Simulation summary

At the RPBE ΔSCF on r2SCAN+rVV10 geometries level, a C atom (bonded to 2 O, and to 3 Ru of the surface) of intact adsorbed CO2 on clean (0001) surface of ruthenium (adsorbate coverage of 0.99 per nm²) shows a core-level C 1s binding energy (from the Fermi level, calibrated to one measured line) of 286.11 eV.

According to HSE06 ΔSCF on r2SCAN+rVV10 geometries, a C atom (in C6H18N3Zr; bonded to 3 H and N; one of 6 alike) of the adsorbed product of the step O-H* + Zr(NMe2)4 → O-Zr(NMe2)3* + HNMe2 on OH-terminated α-cristobalite SiO$_2$(101) bearing 4.9 single Si–OH groups per square nanometer (adsorbate coverage of 0.61 per nm²) (remark: its lab check passed, but had no case like this; the product may have lower forms) has a core-level C 1s binding energy (from the vacuum level of the adsorbate-free surface, calibrated to one measured line) of 290.70 eV.

At the PBEsol ΔSCF on r2SCAN+rVV10 geometries level, a C atom (bonded to H and 2 C; one of 5 alike) of intact adsorbed aniline on amorphous Al$_2$O$_3$ with a surface fluorine density of 7.2 nm⁻² (adsorbate coverage of 0.90 per nm²) (remark: its lab check passed, but had no case like this; one small patch, and a learned potential made the glass; the surface is metastable, as it has a lower form; a bond of the surface opens) shows a core-level C 1s binding energy (from the vacuum level of the adsorbate-free surface, calibrated to one measured line) of 290.91 eV.

According to PBEsol ΔSCF on r2SCAN+rVV10 geometries, a C atom (in C9H17HfN2O3; bonded to H, 2 C and Hf; C-C 1.42 to 1.52 Å, C-Hf 2.43 Å; one of 2 alike) of the adsorbed product of the step O-Hf(C5H5)(NMe2)2* + O3 → O-Hf(NMe2)2(C5H5O3)* (earlier: HfCp(NMe2)3 binds at O-H and loses NMe2 as HNMe2) on hydroxylated monoclinic HfO2(-111), with 2.3 terminal OH and 2.3 bridging OH per nm² (coverage 0.76 per nm²) (remark: its lab check passed, but had no case like this; the product may have lower forms) has a core-level C 1s binding energy (from the vacuum level of the adsorbate-free surface, calibrated to one measured line) of 288.86 eV.